Calculated properties

We ran PET-OMAD-S (machine-learned potential) on MgLaCu2 (Fm-3m) (+2.4% biaxial strain in the (111) plane) and found that its lowest ω_opt(Γ) (< 0 if imaginary) is 53.98 cm^-1.

We ran r²SCAN+rVV10 on Cl2Sn (#12) (+2.4% equibiaxial strain in (100), other strain components zero) and found that its lowest ω_opt(Γ) (< 0 if imaginary) is -69.59 cm^-1.

We ran AM05 on CrGaRu2 (#225) and found that its lowest ω_opt(Γ) (< 0 if imaginary) is 192.3 cm^-1.

We ran DFT-PBEsol on KO2Sc (#194) (cell parameters taken from KLuO2) and found that its lowest ω_opt(Γ) (< 0 if imaginary) is 59.05 cm^-1, its average high-frequency dielectric constant is 3.926, its orientationally averaged refractive index in the long-wavelength limit is 1.981 and its Δn (ne − no) is -0.217.

We ran DFT-PBEsol on CuSnSr (#129) and found that its lowest ω_opt(Γ) (< 0 if imaginary) is 35.61 cm^-1, its phonon resistivity ρph perpendicular to c at room temperature is 23.54 μΩ cm, its ρph(300 K) along c is 188.4 μΩ cm, its λep is 0.469 and its electronic MFP λe (T = 300 K) is 6.380 nm.

We ran DFT-PBEsol on IrNaS2 (#166) and found that its lowest ω_opt(Γ) (< 0 if imaginary) is 118.0 cm^-1.

We ran DFT-HSE06 on As3GaIn3N (#38) and found that its lowest ω_opt(Γ) (< 0 if imaginary) is -123.7 cm^-1.

We ran DFT-r2SCAN on CoFe2Pt6Zr3 (#12) (remark: doubtful: the result may have an error that comes from the set-up or the analysis) and found that its lowest ω_opt(Γ) (< 0 if imaginary) is -262.9 cm^-1.

When MoNb3Ru2 (#65) is calculated with PET-MAD-S 1.6 (machine-learned potential), the lowest ω_opt(Γ) (< 0 if imaginary) is 113.0 cm^-1.

We ran DFT-HSE06 on Ba4Zr3O10 (I4/mmm) and found that its lowest ω_opt(Γ) (< 0 if imaginary) is 56.01 cm^-1.

When Au2CdNb (#123) is calculated with DFT-r2SCAN, the lowest ω_opt(Γ) (< 0 if imaginary) is 70.48 cm^-1.

When N2SiZn (#122) (at 4.5 GPa) is calculated with DFT-PBEsol, the lowest ω_opt(Γ) (< 0 if imaginary) is 180.3 cm^-1, the average lattice thermal conductivity at room temperature is 62.36 W/m·K, the 300 K lattice thermal conductivity (LTC) transverse to the c axis is 61.48 W/m·K, the c-axis phonon thermal conductivity κph at room temperature is 64.10 W/m·K and the average κL at room temperature (isotopically pure) is 66.25 W/m·K.